crystal; symmetry; system; theory; remark; result
YFeCd5; P4/mmm; +1.6% biaxial strain in the (110) plane; r²SCAN; not the ground state; "mean density of states in a window of roughly ±0.4 eV centred on EF 0.639 states/eV per atom; maximum atom-resolved spin moment 2.873 μ_B"
Y2SbTe; Fd-3m; -; LDA; -; mean density of states in a window of roughly ±0.4 eV centred on EF 0.397 states/eV per atom